| Compound | Symmetry | Method | Result |
|---|---|---|---|
| BaSr | P-6m2 | DFT-r2SCAN | colour CIELAB (L*) 79; colour CIELAB (a*) -2; colour CIELAB (b*) -8; colour CIELAB (C*) 8 |
| PaPt5 | F-43m | DFT-r2SCAN | mean Bader charge (Pa) 2.09 e; mean Bader charge (Pt) -0.42 e |